According to DFT (PBE), TaNi3 intermetallic (Pmmn) has an energy of formation of -0.36 eV per atom.
At the r2SCAN+rVV10 level, NbVO4 (I41md) shows a density of 5.26 g/cm³, an energy above competing phases of -29 meV/atom and a cohesive energy of 6.72 eV/atom.
According to DFT (r2SCAN), brownmillerite-type Co2Sr2O5 (Ima2) has a density of 5.30 g/cm³, a cohesive energy of 5.13 eV/atom and a states at Fermi level of 0.19 per eV per atom.
According to DFT (r2SCAN), lithium calcium vanadium nitride (Li4Ca3V2N6) (C2/m) has a calculated band gap of 0.34 eV.
At the PET-OMat, harmonic (on a structure that the potential relaxed and DFT didn't) level, cerium ruthenium silicide (CeRu3Si2) (P6/mmm) shows a lowest optical phonon at Γ (negative if imaginary) by a learned potential of 34 cm⁻¹, a highest phonon at Γ without the LO shift by a learned potential of 429 cm⁻¹, a lowest phonon among the waves that double the cell (negative if imaginary) by a learned potential of -80 cm⁻¹, a most imaginary phonon (negative, or 0 if there is none) by a learned potential of -80 cm⁻¹ and a top of the phonon spectrum by a learned potential of 453 cm⁻¹.
At the DFT (r2SCAN) level, Hf2Ni2Bi intermetallic (P4/mbm) shows a volume of 17.5 Å³ per atom.
At the DFT (r2SCAN) level, scandium iridium oxide (Sc2IrO6) (P312) shows a volume of 11.6 Å³ per atom.
According to DFT (r2SCAN), YPd4AuAl2 (I4/mmm) has a bulk modulus of 145 GPa.
At the DFT (r2SCAN) level, europium beryllium fluoride (EuBeF4) (I4_1/a) (remark: the magnetic order is undecided) shows a net moment of 1.17 μB per atom.
At the r2SCAN, of the electrons alone level, Cs2MgRuC6N6 (Fm-3m) shows a refractive index of 1.687 and a birefringence of 0.000.
According to r2SCAN+rVV10, ZrCl (R-3m) has an energy of formation of -1.59 eV per atom. When it is measured, the formation enthalpy is -63 kcal/mol (single crystal, 298.15 K).
According to r2SCAN+U, Co3V2O9H2 (P-3m1) has a density of 3.25 g/cm³ and an energy above competing phases of 30 meV/atom.
According to DFT (r2SCAN), LaBO3 (Pnma) (gap: HSE06, wavelength: 589, thickness: 500) has a calculated Kane energy of the transition across the least direct gap of 0.00 eV.
According to r2SCAN+rVV10, La2SnI2 (R-3m) has a calculated least direct gap of 0.56 eV.
At the PET-MAD corrected by r2SCAN level, LaNbO4 (I41/amd) (temperature: 1200) shows a difference between the largest and the smallest expansion along the cell's axes, from 300 K to 1200 K, in dynamics under a potential corrected by DFT of 13.1 10⁻⁶/K and a size of the mean linear thermal expansion from 300 to 1200 K of 4.2 10⁻⁶/K.
At the r2SCAN+rVV10 level, Cs2HfO3 (Cmcm) shows an energy of formation of -2.76 eV per atom.
According to DFT (PBE), Sn(TeO3)2 (P-3) has a volume of 20.3 Å³ per atom.
According to DFT (r2SCAN), KRhSn3 intermetallic (Pm-3m) has a density of 5.84 g/cm³, an energy above competing phases of 391 meV/atom, a cohesive energy of 3.22 eV/atom and a states at Fermi level of 1.05 per eV per atom.
At the DFT (r2SCAN) level, Pr2NiSiO6 (R-3) shows a density of 7.07 g/cm³ and an energy above competing phases of 63 meV/atom.
According to HSE06+D3, platinum oxide (PtO2) (I4/m) has a calculated least direct gap of 2.56 eV, a density of 9.72 g/cm³ and an energy above competing phases of 99 meV/atom. Experiment gives PtO2 (phase not stated) a density of 10200 kg/m³ (298 K).
At the hybrid DFT (HSE06) level, Mg2ZrBr6 (P21/m) shows a calculated band gap of 0.85 eV.
At the r2SCAN+U level, potassium sodium nickel oxide (KNaNi2O4) (Pmm2) shows a largest atomic moment of 1.79 μB, a magnetisation of 0.00 T and a lead of parallel spins over the best other order of -142 meV per magnetic atom.
At the DFT (r2SCAN) level, MgZr (P-6m2) shows an energy of formation of 0.09 eV per atom.
At the r2SCAN+U level, sodium magnesium chromium fluoride (NaMgCrF6) (C2) shows a largest atomic moment of 2.37 μB, a magnetisation of 0.00 T and a lead of parallel spins over the best other order of -7.3 meV per magnetic atom.
At the DFT (r2SCAN) level, NiAs-type VTe shows a calculated least direct gap of 0.59 eV.
According to DFT (r2SCAN), Gd5NiPb3 intermetallic (P6_3/mcm) has a volume of 27.8 Å³ per atom.
According to r2SCAN+U+rVV10, MnGe3O7 (R-3) has a volume of 11.2 Å³ per atom.
At the DFT (r2SCAN) level, Tl3PS6 (P1) shows a net moment of 0.00 μB per atom.
At the r2SCAN+U level, rhombohedral AlBiO3 shows an energy of formation of -2.35 eV per atom.
According to DFT (r2SCAN), magnesium platinum oxide (Mg3Pt5O12) (Cmmm) has a net moment of 0.00 μB per atom.
According to hybrid DFT (HSE06), RbLiCr2O4 (R-3m) has a narrowing of the HSE06 gap on aligning the spins of 0.51 eV and a HSE06 gap with parallel spins of 3.66 eV.
According to DFT (r2SCAN), LiBiP2O7 (P1) has an electronic permittivity by r2SCAN of 3.15.